{"formula": "wurtzite GaN with 4.17% Be and 4.17% Ge on the cation sublattice", "case": "zero pressure, one Ga44Be2Ge2N48 SQS", "xc": "GGA-PBEsol", "remark": "not checked against measurements", "piezoelectrically stiffened longitudinal sound velocity along the c axis [km s⁻¹]": 8.02}
{"formula": "wurtzite ZnO with Y on 4.17% of the cation sites and compensating vacancies on 2.08% of the cation sites", "case": "stress-free, one quasi-random Zn45Y2O48 cell", "xc": "r²SCAN", "remark": "not checked against measurements", "piezoelectrically stiffened longitudinal sound velocity along the c axis [km s⁻¹]": 6.34}
{"formula": "wurtzite GaN with 25% Sr and 25% Si on the cation sublattice", "case": "zero pressure, one Ga24Sr12Si12N48 SQS", "xc": "r²SCAN", "remark": "not checked against measurements", "piezoelectrically stiffened longitudinal sound velocity along the c axis [km s⁻¹]": 6.71}
{"formula": "wurtzite Al0.67Sc0.33N with Mg on 2.08% of the cation sites and Si on 2.08% of the cation sites", "case": "stress-free, one quasi-random Al30Sc16SiMgN48 cell", "xc": "r²SCAN+rVV10", "piezoelectrically stiffened longitudinal sound velocity along the c axis [km s⁻¹]": 8.82}
{"formula": "wz-GaN alloyed with P at an anion fraction of 2.08%", "case": "no external stress, supercell composition Ga48PN47", "xc": "GGA-PBEsol", "remark": "not checked against measurements", "piezoelectrically stiffened longitudinal sound velocity along the c axis [km s⁻¹]": 7.91}